Calculated properties

Cd₂CuV (P4/mmm), same cell size and shape as VCuGa₂ | N12 (remark: doubtful: a control may not isolate what it is meant to, or may not be quite as described) | bulk modulus B 271 GPa
GeO2 (Pa-3) | DFT (PBEsol) | bulk modulus B 258 GPa; vs observed: GeO2 (amorphous): bulk modulus 23.9 GPa
Au5AgSb (P4/mmm) | vdW-DF | bulk modulus B 95 GPa
ordered In₀.₅Ga₀.₅N (Pmc2₁) | DFT (PBEsol) | bulk modulus B 159 GPa
InZnY₂ (P4/mmm) | PET-MAD-S 1.6 (machine-learned potential) | bulk modulus B 58 GPa
Cu2YMnSe4 (I-42m) | MACE-MPA-0 (machine-learned potential) | bulk modulus B 52 GPa
Ni₂MgCl₆ (C2/m) | r2SCAN+rVV10 | bulk modulus B 28 GPa
Sn₂LuLa₂ (Immm), same cell size and shape as La₂ScSn₂ | SevenNet-l3i5 (machine-learned potential) | bulk modulus B 56 GPa
Nb₂WV₂ (R3̄m) | DFT (PBEsol) | bulk modulus B 211 GPa
Zn₃BeSe₄ (I4̄2m) | PET-MAD-S 1.6 (machine-learned potential) | bulk modulus B 64 GPa
Ru₂SrS₆ (P3̄1m) | DFT (PBEsol) | bulk modulus B 100 GPa
C₆H₁₇PN₂O₅ (P1̄) | rVV10 (remark: doubtful: the cell isn't fully relaxed) | bulk modulus B 21 GPa
Co5NiCu4 (P3m1) | SevenNet-0 (machine-learned potential) | bulk modulus B 167 GPa
Ga₃Pt₅ (Pbam) | r2SCAN meta-GGA | bulk modulus B 202 GPa
ScOF (R3̄m) | HSE06 hybrid DFT | bulk modulus B 156 GPa
Mg₅Na (P6/mmm) | HSE06 hybrid DFT | bulk modulus B 26 GPa
CaBa₂Sb₂ (P3̄m1) | DFT-LDA | bulk modulus B 32 GPa
Co₆TaHf₂Sc₃ (Cmmm) | r2SCAN meta-GGA | bulk modulus B 135 GPa
Cd₃Au₄Zr₂ (P3̄m1) | PET-MAD-S 1.6 (machine-learned potential) | bulk modulus B 106 GPa
In₂Pd₄LaMg (R3̄m) | MACE-MPA-0 (machine-learned potential) | bulk modulus B 76 GPa
CoPd₆Si₇ (P4/mmm) | DFT (PBEsol) | bulk modulus B 183 GPa
Ni₂YbO₄ (C2/m) | PET-OMat-S (machine-learned potential) | bulk modulus B 147 GPa
Au₅Mn (Pmmn) | SevenNet-0 (machine-learned potential) | bulk modulus B 118 GPa
ZnAg₂GeSe₃Te (Cm) | PET-OMat-S (machine-learned potential) | bulk modulus B 46 GPa